Simulation summary

According to HSE06 on r2SCAN geometries, an O atom (bonded to 3 Ga; to 3 Ga and 1 Zn without the defect; 3.04 Å from the defect) at an O vacancy holding one H (charge +1; as H on metal; the missing O was bonded to 1 In and 2 Ga; nearest metals Ga at 1.9 Å, In at 2.5 Å, Ga at 2.9 Å, Ga at 2.9 Å and Ga at 3.3 Å) in amorphous multicomponent oxide with In, Ga and Zn cations in a mole ratio of 1:4:1 (remark: such values missed their lab check; a learned potential made the glass) has a quadrupole coupling C_Q of ¹⁷O of 4.98 MHz.

According to r2SCAN+rVV10, one iridium atom on an unsupported, defect-free hexagonal bilayer of SiO2 (as adsorbed, periodic sheet model with 84 atoms) has a highest filled level relative to the vacuum (on the atom's side) of -5.20 eV and a lowest empty level relative to the vacuum (on the atom's side) of -3.83 eV.

At the r2SCAN+rVV10 level, one He atom in amorphous Ga2O3 (at one cell's lowest site, centred 2.43 Å from the nearest atom of the undisturbed glass, closest contact He to O 2.50 Å, at rest) (remark: a learned potential made the glass) shows a harmonic wavenumber of the guest with the glass held still (highest mode) of 320 cm-1, a harmonic wavenumber of the guest with the glass held still (2nd highest mode) of 230 cm-1 and a harmonic wavenumber of the guest with the glass held still (3rd highest mode) of 190 cm-1.

According to r2SCAN+rVV10, an unsupported (-111) nanosheet comprising 6 cationic layers of m-ZrO2 (P21/c) (uncovered surfaces) (remark: not checked against measurements) has a surface energy (mean of both faces) of 1.4 J/m2, an energy relative to the bulk monoclinic (P21/c) phase of 314.4 meV per cation and a magnitude of the difference between its faces' vacuum levels of 0.00 eV.

According to r2SCAN+rVV10, the reaction Ga(CH3)3(g) → Ga(CH3)2* + CH3* (dissociative adsorption; Ga(CH3)2 goes to the Ge atom and CH3 to the Si atom) at neighbouring atoms of two dimers in one row (bare Si and bare Ge) on 2×1-reconstructed Si(001), otherwise H-terminated (2.36 nm² surface cell) (remark: this method missed its lab check on barriers; no saddle was found; the barrier from the intact adsorbed state is unknown) has an activation barrier (from the start of the path) of 0.00 eV.

At the RPBE level, a silicon-site vacancy in dihafnium silicide (#140) (remark: the same calculation in r2SCAN missed its lab check on diffusion in compounds) shows a migration barrier (along c) of 1.54 eV and an activation energy of diffusion, formation plus migration (along c, stoichiometric crystal at 300 °C) of 3.99 eV.

At the rev-vdW-DF2 level, Al(C2H5)F adsorbed on Al/Rh-terminated RhAl(110) shows a shortest bond from adsorbate Al to surface Rh of 2.55 Å, a shortest bond from adsorbate Al to surface Al of 2.73 Å, a shortest bond from adsorbate F to surface Al of 1.93 Å, a Al-C bond length within the adsorbate of 1.96 Å, a C-H bond length within the adsorbate of 1.10 Å and a C-C bond length within the adsorbate of 1.53 Å.

According to optB88-vdW//rev-vdW-DF2, the elementary step BHOC(CH3)(CHC(CH3)(O))* → BOC(CH3)(CHC(CH3)(O))* + H* over the Cu(111) slab (remark: the same calculation in rev-vdW-DF2 missed its lab check) has an activation barrier from the adsorbed reactant of 0.42 eV.

According to ωB97X-D3(BJ), gaseous LaMe2(OH)⁻ (doublet, anion of: hydroxodimethyllanthanum) has a La-C distance (center to ligand) of 2.562 Å, a La-O distance of 2.206 Å, a C-La-C angle of 105 degrees and a C-La-O angle of 107 degrees.

At the DFT (r2SCAN) level, polar orthorhombic (Pca21) HfO2 with Al on 6.25% of the cation sites, Si on 3.12% of the cation sites and compensating vacancies on 1.56% of the O sites (stress-free, one quasi-random Hf29Al2SiO63 cell, uniform polarization reversal through the tetragonal structure) (remark: not checked against measurements; the tetragonal structure is distorted) shows a switching barrier of 63.5 meV per formula unit, an energy of the reversed state relative to the start, with the dopants left in place of 52.5 meV per formula unit and a spontaneous polarization (half the charge switched along c) of 35.4 μC/cm².

At the DD-PBE0 on HSE06 geometries level, C on O's site next to F on O's site in monoclinic HfO2 (P21/c) (charge 0, spin 1/2, on the O site with 4 Hf at a mean 2.20 Å and the O site with 3 Hf at a mean 2.08 Å, about C1 symmetry, nucleus: Hf with 5 O at 2.02 to 2.27 Å, 1 C at 2.19 Å and 1 F at 2.34 Å, 2.19 Å from the atom with the most spin) (remark: this charge is never the stable one; the isotropic part lacks core polarization) shows an isotropic ¹⁷⁷Hf hyperfine coupling a of 28.9 MHz and an axial ¹⁷⁷Hf hyperfine coupling b (A∥ = a + 2b) of 5.02 MHz.

At the LAK ΔSCF on r2SCAN geometries level, a Ta atom (bonded to 6 N at 2.13 to 2.47 Å; 2.1 Å into the electrode from the electrode's outer plane) in a stack of m-phase HfO2(001) contacted on both sides by TaN(001) (remark: atoms' shifts narrowly missed their lab check; one small model of the interface; the stack has a lower, rebuilt form) shows a difference of the Ta 4f binding energy from that of gaseous TaF5 (the solid's counted from the Fermi level, and the gas's from the vacuum level) of -12.07 eV and a core-level Ta 4f binding-energy shift (relative to the mean line inside the electrode) of -0.21 eV.

At the DFT (r2SCAN) level, Si substituting for Mo at the Σ3 (111)[1-10] symmetric tilt grain boundary in bcc Mo (coverage of 1 Si per 0.17 nm² of grain boundary, strained in tension perpendicular to the boundary at 0 K without Poisson contraction, 30-site bicrystal supercell with a smallest lateral dimension of 4.5 Å and boundaries separated by 14 Å) (remark: not checked against measurements) shows a change in the ideal tensile strength from the clean boundary's of -24.5 %.

According to CCSD(T)//ωB97X-D3(BJ), the gas-phase dissociative electron attachment e⁻ + AlH2(nBu) → AlH(nBu)⁻ + H (remark: not checked against measurements) has a thermochemical threshold energy at 0 K of 2.57 eV.

At the CCSD(T)//ωB97X-D3(BJ) level, the gas-phase dissociative electron attachment e⁻ + BMe2(NH2) → BMe2⁻ + NH2 (remark: not checked against measurements) shows a thermochemical threshold energy at 0 K of 5.64 eV.

According to r2SCAN+rVV10, w-GaN:Lu with Lu at 16.7% of cation sites ((0001) layer biaxially strained by +2%, one Ga40Lu8N48 quasirandom cell, no configurational averaging) has a mean Born effective charge of Ga (perpendicular to c) of 2.70 e, a mean Born effective charge of Ga (along c) of 2.79 e, a mean Born effective charge of Lu (perpendicular to c) of 2.81 e, a mean Born effective charge of Lu (along c) of 3.32 e, a mean Born effective charge of N (perpendicular to c) of -2.72 e and a mean Born effective charge of N (along c) of -2.88 e.